Simulation summary

[DFT-r2SCAN] Pt at the Cu/TiN coincidence phase boundary with (111) planes facing each other and Ti-terminated TiN, preferred site, area per solute 0.66 nm², surface cell ratio 4:3, relative rotation 30°, residual TiN strain -2.4% / -2.4% (remark: an idealized interface, with no sites tried inside the TiN): shortest Pt-Ti distance from the solute = 2.45 Å, shortest Pt-Cu distance from the solute = 2.48 Å, Hirshfeld magnetic moment of the Pt solute = 0.00 μB, Voronoi volume of the Pt solute = 13.1 Å³